DFT results

Crystal  Case  Method  Result
Mo$_{2}$WS$_{6}$  neutral missing tungsten atom in a sheet, calculated in a cell of 36 atoms  PBEsol  thickness d from the bottommost to the topmost atom 3.142 Å; average outward displacement of the defect's nearest neighbors 0.037 Å; largest displacement of a host atom 0.048 Å
Sn3SSe3Te2  As substituting for Se (site 3 of 3) in a sheet, 11.1% As  r2SCAN  thickness d from the bottommost to the topmost atom 3.506 Å; average of the 3 shortest interatomic distances from the doping site 2.697 Å; relative variation of the area per atom -1.231 %